{"compound": "Sn2SSe", "space_group": "Pmn21", "method": "r2SCAN+rVV10", "formation energy from the elements [eV per atom]": -0.53}
{"compound": "TaAg3", "space_group": "Pm-3m", "method": "PBE+SOC", "near-Fermi-level density of states (DOS, window half-width ≈ 0.2 eV) [states/eV per atom]": 1.634, "⟨v_F⟩ [10⁵ m/s]": 1.902}
{"compound": "Al2NP", "space_group": "P-4m2", "method": "r2SCAN", "elastic constant C44 [GPa]": 97.34, "Poisson's ratio (Hill)": 0.262, "empirical Vickers hardness estimate [GPa]": 11.11, "longitudinal wave velocity of the polycrystalline aggregate [km s⁻¹]": 9.062, "transverse elastic wave velocity in the polycrystal [km s⁻¹]": 5.149, "Debye temperature (elastic) [K]": 694.1}
{"compound": "Y3TlZnP4", "space_group": "P-43m", "system": "at 3 GPa", "method": "BLYP", "calculated energy gap [eV]": 1.03}
{"compound": "Ir11Ni", "space_group": "P-6m2", "system": "+1.2% uniaxial strain along [1-100]", "method": "r2SCAN+SOC", "near-Fermi-level density of states (DOS, window half-width ≈ 0.4 eV) [states/eV per atom]": 1.256}
{"compound": "HfWO4", "space_group": "I-4m2", "method": "PBEsol", "mean atomic volume [Å³/atom]": 12.4}
{"compound": "Sc2SeTe2", "system": "nanosheet", "method": "HSE06", "remark": "doubtful", "E_vac − E_CBM [eV]": 4.40}
{"compound": "FeMn3Te4", "space_group": "C2/m", "method": "PBE", "net magnetic moment μ [Bohr magnetons per atom]": 0.14}
{"compound": "Pt4VSi3", "space_group": "Pm", "method": "WC", "remark": "doubtful: it relaxed to a cell whose proportions differ from the given one's by over 8%", "mean atomic volume [Å³/atom]": 14.8}
{"compound": "chalcopyrite ZnSiP2", "method": "PBE", "m_h* (harmonic average over directions) [m_0]": 0.267, "G_H [GPa]": 53.92, "VRH-averaged elastic modulus E [GPa]": 133.3, "elastic constant C11 [GPa]": 134.8, "elastic constant C12 [GPa]": 56.10, "measured": "hole mass 0.4 m_e"}
{"compound": "Pt3TeS2Se3", "system": "nanosheet, -2% biaxial strain in its plane", "method": "PBE0@PBE", "calculated energy gap [eV]": 2.40}
{"compound": "MnPtPdNi", "space_group": "Pmmm", "method": "LDA", "remark": "doubtful: it includes the strain energy of another functional's geometry", "formation energy from the elements [eV per atom]": -0.06}
{"compound": "InAl2N3", "space_group": "P63mc", "method": "PBEsol", "m_h* (harmonic average over directions) [m_0]": 0.725}
{"compound": "BiP2", "space_group": "P21/m", "method": "MACE-MPA-0 (machine-learned potential)", "remark": "doubtful: it includes the strain energy of another functional's geometry", "formation energy from the elements [eV per atom]": 0.21}
{"compound": "Li5Co2Fe5O12", "space_group": "C2", "method": "PBE+U", "mean atomic volume [Å³/atom]": 9.4}
{"compound": "Bi2STe2", "space_group": "R3m", "method": "revPBE+D3(BJ)", "electron band mass [m_0]": 0.13}